DFT results

compound	space group	case	functional	remark	result
Sc2PBi	P63/mmc, hexagonal	-	PET-OMat-S (machine-learned potential)	-	enthalpy of formation -1.1 eV per atom
GaIn2BiS6	P21/m, monoclinic	(010) surface, film thickness 5.7 Å	hybrid DFT (HSE06)	-	electron affinity χ 4.1 eV
Nb4InC2Se	P-6m2	(11-20) surface, 8.1 Å film	hybrid DFT (HSE06)	-	theoretical band gap 0.0 eV
TmNaS2O8	P21/m, monoclinic	(010) surface, film thickness 3.4 Å	hybrid DFT (HSE06)	-	net spin moment 0.2 μB per atom
Zn2MgS2Se	Imm2, orthorhombic	(010) surface, film thickness 11.8 Å	DFT (LDA)	-	VBM depth below vacuum 6.2 eV
Ga3TeSeS	Cm, monoclinic	ultrathin sheet, 2 monolayers	rVV10	-	m_h* (harmonic average over directions) 0.232 m₀
In3Al3As4Sb2	Cm	neutral Sb vacancy (next to 4 Al), 36-atom cell, from the pure elements	PET-OMAD-S (machine-learned potential)	-	defect formation energy 2.9 eV
GaN	P42/mnm	neutral Cu interstitial, 32-atom cell, Ga-rich	MACE-MPA-0 (machine-learned potential)	-	defect formation energy 3.6 eV
IrPdCuGa	F-43m	neutral Pd vacancy, 32-atom cell	hybrid DFT (HSE06)	-	near-Fermi-level density of states (DOS, window half-width ≈ 0.4 eV) 0.261 states/eV per atom
Pd3Ta	P63/mmc, hexagonal	(10-10) surface, film thickness 14.2 Å	GAM	-	near-Fermi-level density of states (DOS, window half-width ≈ 0.2 eV) 0.631 states/eV per atom
ordered Si0.5Ge0.5	P-6m2, hexagonal	v_{Ge}^{×} (site 2 of 3), 36 atoms per supercell	SCAN	doubtful: the moment doesn't fit the electron count, so bands are partly filled on this k-mesh	theoretical energy of the lowest unoccupied state relative to the highest occupied state 0.000 eV
Rh2Ta	P63/mmc, hexagonal	v_{Ta}^{×}, Rh-rich limit, 36-atom supercell	MACE-MPA-0 (machine-learned potential)	-	defect formation energy -0.2 eV
Fr2SiCl6	Fm-3m, cubic	v_{Fr}^{×}, 36 atoms per supercell	DFT-PBEsol	-	total spin magnetic moment of the cell 0.997 μ_B; highest spin moment of any atom 0.038 μ_B
PtRh5	P4/mmm, tetragonal	(110) surface, film thickness 3.8 Å	MS0	-	vacuum work function 5.5 eV
KNbO3	P4mm	Cr substituting for Nb, 25% Cr	DFT (r2SCAN)	-	total spin magnetic moment of the cell 1 μ_B; highest spin moment of any atom 1.069 μ_B
GaZr3O	Cmcm, orthorhombic	-	DFT-PBEsol	-	mean atomic volume 17 Å^3/atom
Al2MgB6	P6/mmm, hexagonal	(10-10) surface, film thickness 18.2 Å	DFT-PBEsol	-	surface energy 2.9 J/m^2
Zn2Se3O	Pn-3m, cubic	-	DFT-PBEsol	-	mean atomic volume 18 Å^3/atom
ordered Zr0.8Ti0.2In	P4/mmm, tetragonal	In_{Ti}^{×}, 40-atom supercell, elemental reference states	DFT-PBEsol	-	defect formation energy 0.7 eV
AuNb	Cmme, orthorhombic	(100) surface, film thickness 7.2 Å	DFT-PBEsol	-	surface energy 2.0 J/m^2
MnNiSe3S	Cm	-	PET-OMat-S (machine-learned potential)	doubtful: it includes the strain energy of another functional's geometry	ΔH_mix relative to MnNiS4 (C2/m) and MnNiSe4 (C2/m) -7.706 meV/atom
Zr12N15Br	R3, rhombohedral	-	DFT (r2SCAN)	-	lattice parameter a 9.959 Å; unit-cell parameter c 12.16 Å
Ti2Ge	P4/nmm, tetragonal	(101) surface, film thickness 9.7 Å	DFT (r2SCAN)	-	vacuum work function 3.0 eV
CoRu4Hf5	P4/mmm, tetragonal	-	DFT (r2SCAN)	-	lattice parameter a 3.224 Å; unit-cell parameter c 15.94 Å; volumetric mass density 13.59 g/cc; nearest-neighbor distance averaged over all atoms 2.775 Å; shortest nearest-neighbor distance 2.741 Å